Relaxed structures from a DFT study of these cases:
- an N vacancy with added H near the interface of Al2O3 on GaN(0001)
- an N vacancy near the interface of Al2O3 on GaN(0001)

They can include metastable forms and reference structures, such as a clean host or a free molecule. Learned potentials proposed many of the starting structures, and made any amorphous part.

A periodic cell (Al52Ga75H5N74O79, charge +2), relaxed in HSE06:
285
Lattice="11.4785 0 0 -0.4415 11.47 0 -0.3313 -0.3754 23.6772" pbc="T T T"
N 2.534 4.01 0.033
N 0.795 10.101 0.022
N 10.908 4.801 0.071
N 6.996 8.518 0.135
N 6.555 0.171 0.217
N 0.331 1.71 0.177
N 4.802 6.271 0.184
N 1.701 7.069 0.232
N 3.917 9.367 0.171
N 9.163 10.918 0.22
N 8.688 2.536 0.294
N 10.051 7.815 0.258
Ga 5.189 1.499 0.674
Ga 2.16 2.208 0.69
Ga 4.307 4.483 0.741
Ga 2.557 10.642 0.728
Ga 10.497 3.034 0.774
Ga 7.343 3.873 0.797
Ga 1.218 5.254 0.764
Ga 9.562 6.018 0.847
Ga 3.498 7.58 0.819
Ga 0.357 8.367 0.824
Ga 5.682 9.819 0.814
Ga 10.969 11.357 0.783
Ga 8.298 0.716 0.872
Ga 6.592 6.744 0.851
Ga 8.711 9.103 0.854
N 5.197 1.472 2.656
N 2.116 2.224 2.659
N 10.505 2.999 2.719
N 7.389 3.772 2.748
N 4.308 4.511 2.702
N 1.225 5.283 2.711
N 5.656 9.877 2.749
N 2.55 10.647 2.692
N 10.956 11.398 2.725
N 8.295 0.709 2.787
N 9.617 6.042 2.776
N 6.534 6.82 2.782
N 3.441 7.584 2.751
N 0.358 8.355 2.755
N 8.733 9.119 2.782
Ga 3.438 0.96 3.338
Ga 6.51 0.207 3.375
Ga 0.358 1.718 3.356
Ga 8.734 2.503 3.388
Ga 5.625 3.239 3.363
Ga 2.546 4 3.352
Ga 10.953 4.77 3.397
Ga 7.848 5.54 3.417
Ga 4.755 6.294 3.374
Ga 1.673 7.065 3.386
Ga 10.067 7.842 3.398
Ga 6.969 8.613 3.42
Ga 3.875 9.381 3.37
Ga 0.803 10.14 3.393
Ga 9.191 10.905 3.406
N 6.516 0.213 5.324
N 3.428 0.966 5.301
N 0.349 1.721 5.314
N 8.741 2.498 5.337
N 5.636 3.252 5.312
N 2.539 4.015 5.311
N 10.946 4.781 5.342
N 7.852 5.553 5.347
N 4.756 6.32 5.321
N 1.664 7.074 5.336
N 10.065 7.845 5.343
N 3.869 9.39 5.323
N 0.787 10.139 5.339
N 6.97 8.629 5.358
N 9.188 10.912 5.35
Ga 4.31 4.531 5.936
Ga -0.084 -0.054 5.997
Ga 8.288 0.708 5.971
Ga 5.184 1.474 5.965
Ga 2.105 2.231 5.969
Ga 10.513 2.993 5.979
Ga 7.404 3.766 5.961
Ga 1.228 5.294 5.988
Ga 9.62 6.061 5.975
Ga 6.526 6.835 5.96
Ga 3.43 7.603 5.956
Ga 0.349 8.359 5.99
Ga 8.749 9.128 5.988
Ga 5.631 9.905 5.974
Ga 2.544 10.66 5.978
N 8.287 0.706 7.929
N 5.173 1.484 7.921
N 2.095 2.236 7.934
N 10.519 2.992 7.938
N 7.407 3.775 7.906
N 4.311 4.55 7.879
N 9.611 6.063 7.92
N 6.536 6.857 7.9
N 3.425 7.621 7.909
N 0.348 8.361 7.948
N 8.763 9.135 7.937
N 5.624 9.925 7.927
N 2.526 10.668 7.936
N -0.078 -0.058 7.958
N 1.22 5.301 7.959
Ga 8.737 2.495 8.531
Ga 5.631 3.276 8.51
Ga 2.568 4.015 8.536
Ga 7.841 5.568 8.544
Ga 4.764 6.342 8.489
Ga 6.976 8.657 8.518
Ga 6.513 0.24 8.577
Ga 3.413 0.969 8.586
Ga 0.345 1.709 8.621
Ga 10.906 4.789 8.573
Ga 1.675 7.1 8.571
Ga 10.066 7.832 8.585
Ga 3.855 9.409 8.559
Ga 0.786 10.129 8.633
Ga 9.191 10.923 8.592
N 4.777 6.367 10.413
N 6.987 8.711 10.449
N 8.741 2.51 10.463
N 5.625 3.298 10.45
N 2.598 4.015 10.501
N 10.879 4.795 10.548
N 7.81 5.572 10.5
N 10.067 7.806 10.538
N 3.838 9.436 10.517
N 6.487 0.295 10.557
N 3.382 0.979 10.562
N 0.335 1.685 10.622
N 1.692 7.084 10.556
N 0.794 10.085 10.622
N 9.207 10.944 10.553
Ga 7.399 3.768 11.04
Ga 1.225 5.268 10.981
Ga 5.128 1.571 11.135
Ga 10.472 2.985 11.131
Ga 4.367 4.611 11.068
Ga 6.517 6.907 11.054
Ga 3.483 7.629 11.086
Ga 8.77 9.155 11.09
Ga 5.633 9.949 11.073
Ga 8.293 0.747 11.18
Ga 2.086 2.272 11.186
Ga 9.528 6.066 11.249
Ga 0.333 8.289 11.248
Ga -0.083 -0.131 11.328
Ga 2.526 10.679 11.254
H 8.395 0.845 12.737
O 1.19 5.061 12.812
O 6.607 7.403 12.818
O 7.326 3.371 12.864
O 4.745 4.817 12.931
O 3.869 7.525 12.889
O 9.073 9.031 12.923
O 5.359 9.961 12.904
O 4.706 2.073 12.951
O 1.849 2.444 13.101
O 10.43 3.002 13.056
O 9.011 6.172 13.082
O 0.244 7.955 13.167
O -0.274 10.852 13.165
O 2.575 11.024 13.195
Al 5.664 3.42 13.729
Al 8.166 7.707 13.653
Al 0.543 3.638 13.769
Al 5.33 8.315 13.807
Al 8.761 2.808 13.854
Al 3.968 6.094 13.925
Al 0.837 6.435 13.875
Al 4.178 10.731 13.961
Al 3.293 2.184 14.11
Al 10.541 9.278 14.072
Al 1.46 -0.147 14.4
O -0.347 5.356 14.671
Al 9.335 5.725 14.844
O 2.386 6.248 14.783
O 8.635 1.335 14.928
O 6.95 8.598 14.859
O 5.308 0.512 15.001
O 4.113 3.518 14.991
O 5.092 6.821 15.032
O 4.241 9.325 14.996
O 8.993 3.984 15.108
O 9.618 7.636 15.054
O 6.636 2.929 15.181
O 0.71 9.796 15.29
O 9.392 10.211 15.287
O 0.219 0.918 15.391
O 2.768 0.987 15.39
O 1.064 3.473 15.487
Al 6.898 1.143 15.589
O 7.519 5.894 15.594
Al 10.017 0.432 15.661
Al 7.904 9.59 15.995
Al 6.5 7.263 16.102
Al 7.47 4.182 16.194
Al -0.092 4.749 16.381
Al 4.354 0.856 16.576
Al 0.935 2.032 16.6
Al 2.33 6.404 16.553
O 7.099 11.04 16.564
Al 4.264 3.893 16.701
Al 4.013 9.07 16.681
O 9.768 5.73 16.819
Al 9.647 7.524 16.928
O 2.478 8.157 16.863
Al 0.99 9.211 16.911
O 0.743 6.095 17.049
O 7.97 8.169 17.062
O 6.03 1.418 17.194
O 5.884 4.454 17.236
O 5.305 7.997 17.338
O 9.932 0.825 17.374
O 3.716 2.369 17.448
O -0.299 3.248 17.438
O 3.276 5.196 17.425
O 10.825 8.785 17.391
O 3.902 10.704 17.425
O 8.466 3.741 17.682
Al 9.582 2.448 17.931
Al 7.026 0.359 18.091
O 1.245 1.483 18.317
Al 9.179 5.3 18.501
O 1.585 9.894 18.5
O 9.73 7.113 18.913
O 8.185 1.292 19.023
Al 5.904 4.641 18.989
Al 5.083 7.641 19.059
Al 10.277 9.168 19.067
O 8.642 10.032 19.105
Al 3.492 2.373 19.244
O 5.852 10.707 19.228
Al 1.499 -0.019 19.275
Al 9.82 0.302 19.26
Al 0.321 3.259 19.343
O 10.78 4.845 19.348
Al 4.03 10.593 19.333
O -0.617 10.865 19.342
O 2.182 3.663 19.389
O 7.544 5.229 19.441
Al 2.954 5.311 19.357
O 4.703 5.961 19.401
O 3.74 8.759 19.401
O 1.74 6.615 19.473
O 3.385 0.583 19.559
O 10.267 2.227 19.599
Al 1.933 8.415 19.64
O 5.015 3.283 19.739
Al -0.134 6.557 19.697
Al 7.119 9.629 19.803
O 6.527 8.024 19.924
O 0.124 8.398 20.011
Al 8.56 2.088 20.679
O 1.579 -0.26 21.155
O 9.355 0.502 21.165
Al 7.692 5.139 21.197
O 0.54 3.515 21.282
O 3.146 5.101 21.302
O 3.961 10.602 21.298
O 6.969 2.196 21.369
O 3.453 2.274 21.418
O 8.981 3.902 21.38
O 10.806 6.258 21.468
O 2.025 8.665 21.452
Al 5.459 3.004 21.611
O 5.99 4.84 21.643
O 7.312 9.681 21.567
Al 3.18 0.445 21.675
O 8.047 6.801 21.745
O 4.846 7.636 21.728
O 10.045 9.206 21.688
Al 2.263 3.628 21.807
Al 10.627 4.484 21.841
Al 0.468 9.598 21.751
Al 6.661 8.022 21.87
Al 4.555 5.888 21.999
Al 3.66 8.988 21.994
Al 9.68 7.465 22.101
Al 8.804 10.482 22.061
H -0.025 1.321 22.834
H 6.277 -0.231 22.876
H 1.372 6.737 22.892
H 8.158 2.14 22.971
N 3.119 0.542 23.636
N 5.314 2.908 23.637

A periodic cell (Al52Ga75H5N74O79, charge +2), relaxed in HSE06:
285
Lattice="11.4785 0 0 -0.4415 11.47 0 -0.3313 -0.3754 23.6772" pbc="T T T"
N 0.782 10.098 0.039
N 8.716 2.497 0.118
N 2.513 4.014 0.059
N 10.901 4.801 0.11
N 6.53 0.186 0.229
N 0.312 1.707 0.193
N 4.758 6.267 0.2
N 1.665 7.067 0.248
N 6.964 8.548 0.169
N 3.895 9.367 0.178
N 10.02 7.841 0.303
N 9.145 10.903 0.275
H 7.867 5.604 0.496
Ga 5.124 1.473 0.685
Ga 2.141 2.204 0.702
Ga 2.534 10.636 0.744
Ga 10.467 3.017 0.796
Ga 7.274 3.557 0.799
Ga 4.279 4.471 0.777
Ga 1.221 5.243 0.793
Ga 3.448 7.593 0.831
Ga 0.345 8.383 0.844
Ga 5.642 9.855 0.834
Ga 10.959 11.352 0.804
Ga 8.293 0.719 0.861
Ga 9.718 6.069 0.918
Ga 6.423 6.884 0.91
Ga 8.678 9.113 0.911
N 5.174 1.454 2.665
N 2.1 2.212 2.668
N 10.487 2.985 2.731
N 7.381 3.741 2.705
N 4.289 4.5 2.726
N 1.207 5.271 2.732
N 2.531 10.629 2.704
N 10.941 11.384 2.739
N 8.276 0.707 2.777
N 9.603 6.028 2.8
N 6.512 6.803 2.794
N 3.423 7.571 2.758
N 0.337 8.339 2.769
N 8.711 9.105 2.82
N 5.638 9.864 2.762
Ga 6.494 0.197 3.385
Ga 3.415 0.942 3.353
Ga 0.347 1.701 3.372
Ga 8.729 2.482 3.41
Ga 5.601 3.219 3.373
Ga 2.526 3.981 3.376
Ga 10.945 4.745 3.429
Ga 7.828 5.512 3.41
Ga 4.722 6.276 3.405
Ga 1.655 7.051 3.407
Ga 10.052 7.838 3.437
Ga 3.855 9.368 3.388
Ga 0.787 10.124 3.412
Ga 9.173 10.901 3.42
Ga 6.949 8.607 3.454
N 6.507 0.188 5.321
N 3.413 0.941 5.302
N 0.335 1.698 5.318
N 8.728 2.476 5.342
N 5.631 3.23 5.308
N 2.526 3.989 5.322
N 7.837 5.521 5.332
N 4.745 6.295 5.333
N 1.651 7.047 5.343
N 3.857 9.362 5.327
N 0.772 10.11 5.345
N 10.932 4.754 5.357
N 10.05 7.816 5.362
N 6.956 8.598 5.371
N 9.172 10.889 5.353
Ga 11.381 -0.08 6.005
Ga 8.275 0.683 5.986
Ga 5.173 1.448 5.966
Ga 2.093 2.204 5.984
Ga 10.502 2.965 6
Ga 7.393 3.741 5.981
Ga 4.299 4.503 5.95
Ga 1.217 5.267 6.008
Ga 9.602 6.03 5.994
Ga 6.516 6.804 5.978
Ga 3.416 7.576 5.971
Ga 0.338 8.329 6.007
Ga 8.735 9.104 6.006
Ga 5.619 9.88 5.984
Ga 2.532 10.634 5.985
N -0.086 -0.096 7.95
N 8.282 0.672 7.926
N 5.166 1.452 7.901
N 2.087 2.2 7.935
N 10.509 2.955 7.944
N 7.401 3.743 7.915
N 4.305 4.513 7.88
N 9.597 6.024 7.928
N 6.531 6.819 7.908
N 3.417 7.577 7.908
N 0.339 8.315 7.948
N 8.754 9.097 7.94
N 5.622 9.889 7.919
N 2.521 10.629 7.923
N 1.209 5.264 7.964
Ga 5.622 3.233 8.519
Ga 2.562 3.979 8.545
Ga 4.758 6.304 8.501
Ga 6.967 8.623 8.535
Ga 6.501 0.209 8.576
Ga 3.413 0.929 8.584
Ga 0.337 1.667 8.63
Ga 8.73 2.455 8.55
Ga 10.897 4.751 8.589
Ga 7.832 5.532 8.573
Ga 1.669 7.059 8.587
Ga 10.057 7.793 8.597
Ga 3.853 9.368 8.55
Ga 0.779 10.087 8.623
Ga 9.186 10.886 8.596
N 5.619 3.249 10.442
N 4.775 6.322 10.418
N 6.477 0.26 10.521
N 3.389 0.919 10.531
N 8.737 2.461 10.477
N 2.596 3.976 10.495
N 7.805 5.535 10.528
N 10.061 7.758 10.542
N 6.98 8.672 10.461
N 3.847 9.379 10.483
N 9.209 10.892 10.539
N 0.331 1.631 10.612
N 10.873 4.747 10.556
N 1.696 7.03 10.562
N 0.791 10.019 10.581
Ga 7.385 3.719 11.046
Ga 1.223 5.216 10.998
Ga 10.474 2.93 11.14
Ga 4.37 4.559 11.069
Ga 6.504 6.874 11.079
Ga 3.487 7.592 11.088
Ga 8.767 9.114 11.1
Ga 5.622 9.93 11.072
Ga 8.275 0.683 11.181
Ga 5.121 1.522 11.177
Ga 2.109 2.208 11.165
Ga 0.333 8.235 11.25
Ga 2.528 10.608 11.208
Ga 9.531 6.024 11.267
Ga -0.515 11.271 11.308
H 8.329 0.665 12.722
O 1.13 5.015 12.827
O 6.584 7.392 12.844
O 7.311 3.335 12.859
O 4.797 4.784 12.909
O 3.9 7.522 12.886
O 9.079 8.97 12.927
O 5.323 10.015 12.883
O 4.711 1.953 12.961
O 1.83 2.42 12.997
O 10.415 2.995 13.075
O 9.041 6.147 13.126
O 0.233 7.84 13.149
O -0.245 10.707 13.109
O 2.55 10.814 13.088
Al 5.61 3.3 13.727
Al 8.146 7.678 13.657
Al 0.552 3.563 13.764
Al 5.302 8.409 13.803
Al 8.739 2.883 13.863
Al 4.07 6.082 13.897
Al 0.875 6.376 13.912
Al 4.147 10.91 13.955
Al 10.579 9.192 14.067
Al 1.141 11.086 14.318
Al 2.921 2.334 14.404
O 2.466 6.19 14.738
O 8.694 1.331 14.77
O -0.248 5.245 14.817
Al 9.38 5.742 14.882
O 6.977 8.631 14.85
O 5.571 0.468 15.001
O 4.126 3.566 14.955
O 4.266 9.434 14.981
O 8.968 4.041 15.127
O 5.087 6.87 15.079
O 9.65 7.633 15.093
O 0.479 0.74 15.233
O 3.11 0.703 15.184
O 6.671 2.957 15.193
O 0.72 9.56 15.229
O 9.469 10.258 15.23
O 1.42 3.108 15.306
Al 10.197 0.511 15.378
Al 7.054 1.17 15.579
O 7.559 5.967 15.687
Al 7.978 9.653 15.919
Al 6.515 7.34 16.118
Al 7.464 4.225 16.21
Al 4.534 0.841 16.481
Al 2.492 6.523 16.468
Al 0.686 2.019 16.617
Al -0.061 5.141 16.6
O 7.264 11.09 16.554
Al 4.276 3.941 16.658
Al 4.113 9.184 16.666
O 10.38 1.532 16.815
O 0.786 6.648 16.809
O 9.803 5.837 16.924
O 2.664 8.22 16.873
Al 0.977 8.954 16.865
Al 9.609 7.625 16.984
O 7.979 8.303 17.084
O 6.167 1.443 17.202
O 5.87 4.505 17.24
O 3.815 2.355 17.273
O 3.189 5.195 17.408
O 5.362 8.078 17.369
O 10.756 8.893 17.439
O 0.149 3.656 17.502
O 4.006 10.768 17.483
O 8.514 3.819 17.709
Al 9.506 2.43 18.005
Al 7.131 0.336 18.063
O 1.536 1.439 18.167
O 1.536 9.816 18.468
Al 9.105 5.362 18.568
O 8.489 1.153 18.742
Al 3.223 2.289 18.925
Al 5.819 4.632 18.997
O 9.668 7.173 18.99
Al 5.077 7.686 19.066
Al 10.297 9.351 19.09
Al 1.546 -0.042 19.193
O 5.923 10.764 19.265
O -0.629 11.062 19.291
Al 0.304 3.481 19.358
O 2.142 3.676 19.432
Al 2.922 5.324 19.374
O 4.651 6.009 19.387
O 8.708 10.118 19.434
Al 4.1 10.649 19.369
O 10.524 2.235 19.475
O 10.663 4.943 19.486
O 7.469 5.239 19.479
O 1.639 6.629 19.461
O 3.75 8.806 19.471
O 3.394 0.595 19.614
Al 1.927 8.439 19.649
Al 9.858 0.522 19.691
O 4.812 3.316 19.664
Al -0.236 6.672 19.818
Al 7.127 9.656 19.876
O 6.509 8.058 19.973
O 0.079 8.505 20.087
O 1.577 -0.296 21.134
Al 7.594 5.154 21.221
O 6.706 2.089 21.335
O 0.506 3.631 21.326
O 3.092 5.138 21.318
O 3.977 10.623 21.337
O 9.3 0.656 21.427
Al 5.228 2.964 21.5
O 2.018 8.633 21.473
O 3.43 2.291 21.565
O 8.864 3.932 21.599
O 5.903 4.803 21.645
O 10.754 6.329 21.564
Al 3.162 0.457 21.663
O 7.246 9.713 21.657
Al 2.232 3.645 21.822
O 7.979 6.8 21.809
O 4.826 7.631 21.77
O 10.011 9.24 21.783
Al 0.467 9.584 21.766
Al 8.303 2.147 21.904
Al 10.573 4.541 21.878
Al 6.612 8.041 21.903
Al 4.511 5.891 22.012
Al 3.648 8.999 21.99
Al 8.759 10.476 22.127
Al 9.6 7.515 22.153
H 6.223 -0.223 22.886
H -0.042 1.315 22.851
H 1.337 6.73 22.907
N 3.075 0.522 23.649
N 5.25 2.889 23.672

A periodic cell (Al52Ga75H5N74O79, charge +1, net moment 1 μB), relaxed in HSE06:
285
Lattice="11.4785 0 0 -0.4415 11.47 0 -0.3313 -0.3754 23.6772" pbc="T T T"
N 0.788 10.115 0.041
N 8.685 2.547 0.134
N 2.515 4.001 0.066
N 10.978 4.794 0.127
N 6.534 0.163 0.234
N 0.301 1.707 0.201
N 4.678 6.267 0.176
N 6.961 8.476 0.182
N 3.899 9.371 0.186
N 1.659 7.078 0.262
N 10.064 7.877 0.306
N 9.13 10.907 0.29
H 8.26 5.633 0.358
Ga 5.134 1.465 0.674
Ga 2.136 2.199 0.703
Ga 2.54 10.641 0.747
Ga 10.456 3.037 0.795
Ga 7.23 3.744 0.76
Ga 4.282 4.463 0.759
Ga 1.248 5.247 0.808
Ga 3.443 7.597 0.832
Ga 5.664 9.813 0.835
Ga 10.949 11.353 0.806
Ga 8.282 0.761 0.859
Ga 9.74 6.071 0.892
Ga 6.434 6.714 0.872
Ga 0.354 8.401 0.852
Ga 8.673 9.089 0.909
N 5.184 1.456 2.661
N 2.107 2.211 2.672
N 10.498 2.991 2.736
N 7.395 3.746 2.712
N 4.302 4.497 2.718
N 1.232 5.274 2.748
N 2.542 10.634 2.709
N 10.949 11.386 2.744
N 8.285 0.711 2.779
N 9.643 6.04 2.81
N 6.524 6.799 2.789
N 3.435 7.574 2.765
N 0.357 8.35 2.781
N 8.721 9.103 2.823
N 5.649 9.863 2.765
Ga 3.429 0.947 3.348
Ga 6.504 0.197 3.374
Ga 0.352 1.707 3.368
Ga 8.732 2.493 3.396
Ga 5.625 3.224 3.36
Ga 2.545 3.981 3.374
Ga 10.961 4.755 3.426
Ga 7.855 5.518 3.392
Ga 4.742 6.275 3.392
Ga 1.67 7.056 3.41
Ga 10.069 7.837 3.432
Ga 6.957 8.592 3.435
Ga 3.867 9.369 3.384
Ga 0.798 10.132 3.414
Ga 9.177 10.901 3.409
N 6.518 0.189 5.318
N 3.425 0.944 5.303
N 0.347 1.7 5.321
N 8.742 2.478 5.34
N 5.642 3.231 5.306
N 2.54 3.989 5.326
N 7.854 5.526 5.33
N 4.755 6.295 5.33
N 3.867 9.364 5.329
N 10.949 4.754 5.364
N 1.664 7.049 5.351
N 10.065 7.823 5.366
N 6.968 8.598 5.366
N 0.785 10.116 5.352
N 9.184 10.891 5.351
Ga 4.312 4.503 5.944
Ga 11.391 -0.076 6.001
Ga 8.287 0.688 5.973
Ga 5.185 1.451 5.958
Ga 2.104 2.205 5.981
Ga 10.512 2.967 5.995
Ga 7.407 3.745 5.965
Ga 1.231 5.268 6.006
Ga 9.617 6.034 5.985
Ga 6.53 6.803 5.965
Ga 3.431 7.577 5.967
Ga 0.35 8.333 6.004
Ga 8.746 9.106 5.995
Ga 5.632 9.88 5.972
Ga 2.546 10.638 5.982
N 8.294 0.674 7.919
N 5.176 1.453 7.899
N 2.097 2.203 7.936
N 10.522 2.956 7.947
N 7.414 3.745 7.907
N 4.314 4.514 7.879
N 9.61 6.026 7.927
N 6.542 6.819 7.903
N 3.428 7.579 7.909
N 8.766 9.098 7.936
N 5.633 9.887 7.913
N 2.534 10.632 7.925
N -0.074 -0.092 7.952
N 1.221 5.265 7.969
N 0.351 8.318 7.95
Ga 8.739 2.458 8.541
Ga 5.635 3.236 8.508
Ga 2.573 3.979 8.548
Ga 4.769 6.304 8.495
Ga 6.978 8.621 8.523
Ga 3.864 9.37 8.546
Ga 6.514 0.207 8.561
Ga 3.423 0.934 8.584
Ga 0.351 1.671 8.632
Ga 10.908 4.752 8.584
Ga 7.844 5.533 8.563
Ga 1.68 7.061 8.583
Ga 10.068 7.795 8.591
Ga 0.792 10.09 8.619
Ga 9.196 10.887 8.586
N 5.631 3.255 10.431
N 4.784 6.321 10.415
N 6.493 0.251 10.505
N 3.399 0.926 10.535
N 8.744 2.462 10.471
N 2.603 3.975 10.504
N 7.815 5.536 10.52
N 10.073 7.759 10.54
N 6.991 8.67 10.451
N 3.856 9.38 10.483
N 9.219 10.892 10.531
N 0.347 1.636 10.622
N 10.88 4.748 10.555
N 1.702 7.032 10.562
N 0.804 10.022 10.581
Ga 7.392 3.721 11.043
Ga 1.229 5.218 10.997
Ga 10.478 2.931 11.134
Ga 4.378 4.557 11.068
Ga 6.514 6.872 11.069
Ga 3.494 7.591 11.083
Ga 8.776 9.114 11.09
Ga 5.635 9.926 11.061
Ga 8.285 0.682 11.168
Ga 5.148 1.518 11.158
Ga 2.123 2.213 11.194
Ga 0.343 8.239 11.249
Ga 2.54 10.615 11.207
Ga 9.537 6.025 11.264
Ga -0.507 11.273 11.299
H 8.335 0.667 12.71
O 1.119 5.025 12.827
O 6.588 7.388 12.833
O 4.79 1.91 12.934
O 7.312 3.353 12.859
O 4.774 4.769 12.917
O 3.894 7.511 12.883
O 9.08 8.969 12.919
O 5.338 9.999 12.876
O 1.828 2.444 13.034
O 10.401 2.995 13.069
O 9.039 6.145 13.123
O -0.242 10.708 13.098
O 2.559 10.833 13.093
O 0.236 7.852 13.157
Al 5.599 3.283 13.721
Al 8.147 7.678 13.651
Al 0.514 3.587 13.772
Al 5.302 8.389 13.799
Al 8.726 2.879 13.858
Al 4.048 6.075 13.903
Al 0.857 6.378 13.919
Al 4.169 10.894 13.932
Al 10.576 9.199 14.061
Al 1.136 11.122 14.308
Al 2.831 2.371 14.505
O 2.445 6.197 14.749
O 8.666 1.326 14.763
O -0.274 5.23 14.799
O 6.974 8.621 14.846
Al 9.355 5.737 14.886
O 5.534 0.459 15.014
O 4.103 3.556 14.967
O 4.258 9.42 14.97
O 8.965 4.024 15.132
O 5.088 6.864 15.063
O 9.656 7.629 15.088
O 3.045 0.734 15.224
O 0.434 0.772 15.19
O 6.652 2.951 15.196
O 0.718 9.612 15.234
O 9.455 10.245 15.217
O 1.352 3.141 15.35
Al 10.16 0.498 15.367
Al 7.026 1.161 15.584
O 7.541 5.948 15.664
Al 7.971 9.639 15.925
Al 6.511 7.326 16.113
Al 7.46 4.21 16.22
Al 4.503 0.831 16.493
Al 2.44 6.498 16.492
Al 0.632 1.976 16.634
Al -0.112 5.057 16.589
O 7.253 11.081 16.55
Al 4.29 3.937 16.674
Al 4.084 9.158 16.655
O 10.344 1.44 16.843
O 9.768 5.82 16.902
O 0.763 6.507 16.875
O 2.602 8.216 16.856
Al 0.983 9.08 16.884
Al 9.629 7.614 16.986
O 7.983 8.279 17.072
O 6.147 1.425 17.205
O 3.806 2.355 17.284
O 5.882 4.497 17.262
O 3.213 5.198 17.405
O 5.342 8.06 17.356
O 10.771 8.899 17.435
O 0.012 3.567 17.505
O 3.98 10.746 17.468
O 8.509 3.803 17.711
Al 9.536 2.433 18.012
Al 7.134 0.335 18.068
O 1.509 1.416 18.152
O 1.54 9.848 18.481
Al 9.099 5.356 18.564
O 8.481 1.163 18.748
Al 3.241 2.305 18.952
Al 5.823 4.631 19.027
O 9.68 7.184 18.96
Al 5.07 7.683 19.065
Al 10.276 9.332 19.099
Al 1.524 -0.026 19.215
O 5.907 10.761 19.259
O -0.648 11.045 19.31
Al 0.286 3.474 19.376
O 2.115 3.681 19.372
O 10.672 4.952 19.443
Al 2.919 5.316 19.371
O 4.649 6.008 19.389
O 3.737 8.803 19.445
O 8.682 10.11 19.412
Al 4.082 10.644 19.36
O 10.521 2.216 19.507
O 7.48 5.236 19.491
O 1.654 6.635 19.469
O 3.386 0.596 19.602
Al 9.837 0.513 19.702
O 4.795 3.315 19.667
Al 1.923 8.44 19.655
Al -0.225 6.664 19.8
Al 7.108 9.657 19.891
O 6.5 8.057 19.968
O 0.081 8.499 20.076
O 1.567 -0.283 21.136
Al 7.607 5.157 21.243
O 6.713 2.119 21.312
O 0.509 3.644 21.311
O 3.083 5.117 21.297
O 3.964 10.62 21.327
O 9.275 0.648 21.437
O 3.394 2.287 21.532
Al 5.222 2.963 21.53
O 10.754 6.324 21.547
O 2.014 8.649 21.474
O 8.887 3.938 21.603
O 5.893 4.817 21.618
Al 3.154 0.457 21.669
O 7.237 9.704 21.668
Al 2.222 3.643 21.846
O 7.997 6.817 21.786
O 4.815 7.636 21.758
O 10.009 9.253 21.767
Al 0.46 9.596 21.774
Al 8.297 2.163 21.924
Al 10.588 4.545 21.924
Al 6.611 8.024 21.921
Al 4.488 5.894 22.004
Al 3.644 9.003 22.005
Al 8.746 10.475 22.148
Al 9.615 7.518 22.164
H 6.231 -0.245 22.892
H -0.052 1.314 22.859
H 1.331 6.736 22.922
N 3.072 0.519 23.646
N 5.213 2.854 23.631
